We ran r²SCAN on Ba₂NiIr₃Sn₄ (space group P4̄m2, No. 115) and found that its Im ε_inter at ħω = 0.5 eV is 62, its Im ε_inter at ħω = 0.75 eV is 50, its Im ε_inter at ħω = 1 eV is 31, its Im ε_inter at ħω = 1.25 eV is 25, its Im ε_inter at ħω = 1.5 eV is 19 and its Im ε_inter at ħω = 2 eV is 16.
We ran r2SCAN+U on Ba₃Fe₂GaO₉ (space group P3̄m1, No. 164) and found that its Im ε_inter at ħω = 3 eV is 7.7 and its Im ε_inter at ħω = 5 eV is 0.84.
We ran r2SCAN+rVV10 on CsGa₂Bi₂ (space group I4/mmm, No. 139) and found that its Im ε_inter at ħω = 0.5 eV is 0.46, its Im ε_inter at ħω = 0.75 eV is 0.85, its Im ε_inter at ħω = 1 eV is 1.6, its Im ε_inter at ħω = 1.25 eV is 2.6, its Im ε_inter at ħω = 1.5 eV is 8.7 and its Im ε_inter at ħω = 2 eV is 13.
We ran r²SCAN on Ba₂RuPtGa₆ (space group R3̄m, No. 166) and found that its Im ε_inter at ħω = 0.5 eV is 55, its Im ε_inter at ħω = 0.75 eV is 45, its Im ε_inter at ħω = 1 eV is 26, its Im ε_inter at ħω = 1.25 eV is 23, its Im ε_inter at ħω = 1.5 eV is 20 and its Im ε_inter at ħω = 2 eV is 17.